Computed values

Formula, Case, Method, Hirshfeld charge on the Al atom [e], Hirshfeld charge on the methyl ligand [e], Hirshfeld charge on the diethylamido ligand [e], Hirshfeld spin population on the Al atom, Hirshfeld spin population on the methyl ligand, Hirshfeld spin population on the diethylamido ligand
gaseous AlMe(NEt2), name: (diethylamido)(methyl)aluminium, ωB97X-D3(BJ), 0.35, -0.17, -0.18, 0.80, 0.12, 0.08